niobium monoselenide (space group P4/nmm, tetragonal) by r2SCAN+rVV10 → ρ<sub>calc</sub> 7.45 g/cm^3, energy above the lowest-energy combination of other phases 241 meV atom⁻¹, atomization energy per atom 5.41 eV per atom, DOS at E<sub>F</sub> 0.84 per eV per atom
Ag<sub>5</sub>Al (space group Cmmm, orthorhombic), spin-paired calculation by r²SCAN → ρ<sub>calc</sub> 9.29 g/cm^3, atomization energy per atom 3.01 eV per atom, DOS at E<sub>F</sub> 0.277 per eV per atom
Sr2YF7 (space group I4) by r²SCAN → ρ<sub>calc</sub> 4.75 g/cm^3, energy above the lowest-energy combination of other phases -1 meV atom⁻¹, atomization energy per atom 5.75 eV per atom
BaVSe<sub>4</sub> (space group P-1, triclinic) by r²SCAN → ρ<sub>calc</sub> 4.40 g/cm^3, atomization energy per atom 4.02 eV per atom
Be<sub>2</sub>SeS (space group I-42d, tetragonal) by r²SCAN → ρ<sub>calc</sub> 3.40 g/cm^3, energy above the lowest-energy combination of other phases 10 meV atom⁻¹, atomization energy per atom 4.34 eV per atom
La3O4F (space group R-3m) by r²SCAN → ρ<sub>calc</sub> 6.40 g/cm^3, energy above the lowest-energy combination of other phases 4 meV atom⁻¹, atomization energy per atom 6.86 eV per atom
LuAl<sub>3</sub>O<sub>6</sub> (space group Pna2<sub>1</sub>, orthorhombic) by r²SCAN → ρ<sub>calc</sub> 5.64 g/cm^3, energy above the lowest-energy combination of other phases 121 meV atom⁻¹, atomization energy per atom 6.57 eV per atom
GaP<sub>3</sub>N<sub>6</sub> (space group C2/c, monoclinic) by r2SCAN+rVV10 → ρ<sub>calc</sub> 3.87 g/cm^3, atomization energy per atom 4.83 eV per atom
Co<sub>2</sub>Ni (space group Cmcm, orthorhombic) by r²SCAN → ρ<sub>calc</sub> 9.22 g/cm^3, energy above the lowest-energy combination of other phases -1 meV atom⁻¹, atomization energy per atom 4.72 eV per atom, DOS at E<sub>F</sub> 0.49 per eV per atom
VNiB (space group Pnma, orthorhombic) by r²SCAN → ρ<sub>calc</sub> 7.09 g/cm^3, energy above the lowest-energy combination of other phases 37 meV atom⁻¹, atomization energy per atom 5.75 eV per atom, DOS at E<sub>F</sub> 0.19 per eV per atom
Tl<sub>4</sub>Ag<sub>2</sub>Hg<sub>5</sub>Te<sub>8</sub> (space group P-1, triclinic) by GGA-PBEsol → ρ<sub>calc</sub> 8.91 g/cm^3, energy above the lowest-energy combination of other phases 32 meV atom⁻¹
Ba<sub>2</sub>GdRuO<sub>5</sub>N (space group I4mm, tetragonal) by r²SCAN → ρ<sub>calc</sub> 6.89 g/cm^3, energy above the lowest-energy combination of other phases 170 meV atom⁻¹, atomization energy per atom 5.61 eV per atom
ZnSnWSe5 (space group C2) by r2SCAN+rVV10 → ρ<sub>calc</sub> 6.49 g/cm^3, energy above the lowest-energy combination of other phases 53 meV atom⁻¹, atomization energy per atom 3.93 eV per atom
Ag2TaXeF11 (space group C2/c) by r²SCAN → ρ<sub>calc</sub> 4.99 g/cm^3, energy above the lowest-energy combination of other phases 12 meV atom⁻¹, atomization energy per atom 3.59 eV per atom
FeAlSb (space group I4/mmm) by r2SCAN+rVV10 → ρ<sub>calc</sub> 6.14 g/cm^3, energy above the lowest-energy combination of other phases 238 meV atom⁻¹, atomization energy per atom 3.77 eV per atom, DOS at E<sub>F</sub> 0.40 per eV per atom
Pd<sub>2</sub>HfO<sub>5</sub> (space group P2/m, monoclinic) by r²SCAN → ρ<sub>calc</sub> 8.24 g/cm^3, energy above the lowest-energy combination of other phases 76 meV atom⁻¹, atomization energy per atom 5.26 eV per atom, DOS at E<sub>F</sub> 0.09 per eV per atom
Mg<sub>3</sub>O<sub>2</sub>S (space group Cmcm, orthorhombic) by r2SCAN+rVV10 → ρ<sub>calc</sub> 2.95 g/cm^3, energy above the lowest-energy combination of other phases 81 meV atom⁻¹, atomization energy per atom 4.87 eV per atom
AlNbO<sub>3</sub> (space group P321, trigonal) by r²SCAN → ρ<sub>calc</sub> 5.35 g/cm^3, energy above the lowest-energy combination of other phases 118 meV atom⁻¹, atomization energy per atom 6.54 eV per atom
AuSe<sub>3</sub> (space group P2/c, monoclinic), spin-paired calculation by optB86b-vdW → ρ<sub>calc</sub> 7.59 g/cm^3, DOS at E<sub>F</sub> 0.067 per eV per atom
FeIn<sub>2</sub>SiSe<sub>6</sub> (space group C2, monoclinic) by r2SCAN+rVV10 → ρ<sub>calc</sub> 4.94 g/cm^3, energy above the lowest-energy combination of other phases 26 meV atom⁻¹, atomization energy per atom 3.67 eV per atom
NbV7Te8 (space group P-3m1) by r2SCAN+rVV10 → ρ<sub>calc</sub> 6.71 g/cm^3, energy above the lowest-energy combination of other phases 45 meV atom⁻¹, atomization energy per atom 4.41 eV per atom
Sc<sub>3</sub>MgSi (space group I4/mmm, tetragonal) by r²SCAN → ρ<sub>calc</sub> 2.89 g/cm^3, energy above the lowest-energy combination of other phases 71 meV atom⁻¹, atomization energy per atom 4.07 eV per atom, DOS at E<sub>F</sub> 0.74 per eV per atom
CoPt3 (space group P-6m2) by r²SCAN → ρ<sub>calc</sub> 18.47 g/cm^3, energy above the lowest-energy combination of other phases 77 meV atom⁻¹, atomization energy per atom 5.50 eV per atom, DOS at E<sub>F</sub> 0.99 per eV per atom
Ag<sub>3</sub>NiNbO<sub>5</sub> (space group P2/c, monoclinic) by r2SCAN+U → ρ<sub>calc</sub> 6.73 g/cm^3, energy above the lowest-energy combination of other phases 7 meV atom⁻¹
Cs2NaAlF6 (space group Fm-3m) by r²SCAN → ρ<sub>calc</sub> 4.49 g/cm^3, atomization energy per atom 4.56 eV per atom
Ag<sub>2</sub>BiGeO<sub>5</sub> (space group P-1, triclinic) by r2SCAN+rVV10 → ρ<sub>calc</sub> 6.88 g/cm^3, energy above the lowest-energy combination of other phases 100 meV atom⁻¹, atomization energy per atom 4.02 eV per atom
GeSi<sub>2</sub>Se<sub>6</sub> (space group C2/c, monoclinic) by r2SCAN+rVV10 → ρ<sub>calc</sub> 4.09 g/cm^3, energy above the lowest-energy combination of other phases 6 meV atom⁻¹, atomization energy per atom 3.75 eV per atom
MgFe<sub>3</sub>Cu<sub>2</sub>Al<sub>4</sub> (space group P4/mmm, tetragonal) by rev-vdW-DF2 → ρ<sub>calc</sub> 5.61 g/cm^3, energy above the lowest-energy combination of other phases 13 meV atom⁻¹, DOS at E<sub>F</sub> 0.63 per eV per atom
BiSbF (space group P-1, triclinic) by r2SCAN+rVV10 → ρ<sub>calc</sub> 7.77 g/cm^3, energy above the lowest-energy combination of other phases 84 meV atom⁻¹, atomization energy per atom 3.19 eV per atom, DOS at E<sub>F</sub> 0.11 per eV per atom
GeNb<sub>2</sub>O<sub>7</sub> (space group Pnma, orthorhombic) by r2SCAN+rVV10 → ρ<sub>calc</sub> 5.04 g/cm^3, energy above the lowest-energy combination of other phases 51 meV atom⁻¹, atomization energy per atom 6.33 eV per atom
Sb<sub>2</sub>SiS<sub>6</sub> (space group C2/c, monoclinic) by r2SCAN+rVV10 → ρ<sub>calc</sub> 3.34 g/cm^3, energy above the lowest-energy combination of other phases 6 meV atom⁻¹, atomization energy per atom 3.63 eV per atom
In5AlO4 (space group P-3m1) by r²SCAN → ρ<sub>calc</sub> 6.69 g/cm^3, energy above the lowest-energy combination of other phases 31 meV atom⁻¹, atomization energy per atom 4.26 eV per atom, DOS at E<sub>F</sub> 0.14 per eV per atom